1. surface reaction Al(CH₃)(ads) + H(ads) → Al(ads) + CH₄(ads) on Ru(10-11): r2SCAN+rVV10//rev-vdW-DF2 (remark: the same calculation in rev-vdW-DF2 missed its lab check; a lower path, on which other bonds change too, may exist) activation energy Ea (reference: reactants adsorbed separately) 1.82 eV
2. reaction Mo((CH3)3CN)2Cl2* + Zn* → Mo((CH3)3CN)2Cl* + ZnCl* on Mo(110): rev-vdW-DF2 (remark: this method missed its lab check) activation energy Ea (reference: reactants adsorbed separately) 0.54 eV
3. the reaction cyclo[CCHCH(O)CHCHCH]* + O* → cyclo[CCCH(O)CHCHCH]* + OH* on Rh(211): optB88-vdW//rev-vdW-DF2 (remark: the same calculation in rev-vdW-DF2 missed its lab check) activation energy Ea (reference: reactants adsorbed separately) 1.18 eV
4. conversion of adsorbed CHCHCHCCHCHO and adsorbed oxygen into adsorbed CHCHCHCCHCO and adsorbed OH on Ir(111): optB88-vdW//rev-vdW-DF2 (remark: the same calculation in rev-vdW-DF2 missed its lab check) activation energy Ea (reference: reactants adsorbed separately) 1.77 eV